Computed values

Within DFT-PBEsol, Ag2 Ga1 Ge1 In1 O6 (C2, #5) is found to have a hole effective mass (harmonic mean over directions) of 1.776 m_e, an isotropic shear modulus μ (Hill approximation) of 33.59 GPa, an isotropic Young's modulus in the Voigt–Reuss–Hill (VRH) scheme of 91.29 GPa, a maximum zone-centre vibrational frequency of the computational cell of 634.8 1/cm, a formation energy referenced to the C2/m phases of Ag2In2GeO6 and Ag2Ga2GeO6 of 12.80 meV per atom and a Poisson's ratio νH in the Hill approximation of 0.359.
Within DFT-r2SCAN, Cl6 Cs2 Pb1 Sr1 (Fm-3m, #225) (remark: doubtful: two programs disagree under PBEsol) is found to have a hole effective mass (harmonic mean over directions) of 0.859 m_e.
Bi1 Cl6 Mg1 Tl1 (P312, #149) was studied in rMS-RPBEl, where its hole effective mass (harmonic mean over directions) equals 3.345 m_e.
Within DFT (LDA), Ag1 Lu1 Se3 Sr1 (Cmcm, #63) is found to have a hole effective mass (harmonic mean over directions) of 0.324 m_e.
ordered CuIn0.5Al0.5O2 (P2/m, #10) was studied in DFT-r2SCAN (remark: doubtful), where its hole effective mass (harmonic mean over directions) equals 1.163 m_e.
Within DFT-PBEsol, Mg1 Pb4 S5 (Immm, #71) is found to have a hole effective mass (harmonic mean over directions) of 0.279 m_e, an isotropic shear modulus μ (Hill approximation) of 30.17 GPa, an isotropic Young's modulus in the Voigt–Reuss–Hill (VRH) scheme of 77.71 GPa, a Poisson's ratio νH in the Hill approximation of 0.288, an isotropic aggregate VP of 3.815 km/s and an isotropic aggregate VS of 2.082 km/s.
Sc2 Se3 (P21/m, #11) was studied in DFT (LDA), where its hole effective mass (harmonic mean over directions) equals 0.332 m_e, its isotropic shear modulus μ (Hill approximation) equals 27.65 GPa, its isotropic Young's modulus in the Voigt–Reuss–Hill (VRH) scheme equals 69.61 GPa, its Poisson's ratio νH in the Hill approximation equals 0.259 and its isotropic aggregate VP equals 4.222 km/s.
Within DFT-r2SCAN, Bi3 Cu1 O6 (P2/m, #10) (remark: doubtful: two programs disagree under PBEsol) is found to have a hole effective mass (harmonic mean over directions) of 2.319 m_e.
LiCuSc2Te4 (I-42m) was studied in MVS (remark: doubtful), where its hole effective mass (harmonic mean over directions) equals 1.652 m_e.
Within optB88-vdW, Cl4 K1 Mg1 Rb1 (I4mm, #107) is found to have a hole effective mass (harmonic mean over directions) of 2.296 m_e.
Within DFT-PBEsol, Br1 Cl1 Cs2 F4 (P2/m, #10) is found to have a hole effective mass (harmonic mean over directions) of 3.379 m_e, an isotropic shear modulus μ (Hill approximation) of 3.43 GPa, an isotropic Young's modulus in the Voigt–Reuss–Hill (VRH) scheme of 9.36 GPa, a maximum zone-centre vibrational frequency of the computational cell of 468.0 1/cm, a formation energy referenced to the Pnnm phases of CsClF2 and CsBrF2 of 0.602 meV per atom and a Poisson's ratio νH in the Hill approximation of 0.367.
As1 Ga1 O4 (Cmmm, #65) was studied in mBJ, where its hole effective mass (harmonic mean over directions) equals 1.626 m_e.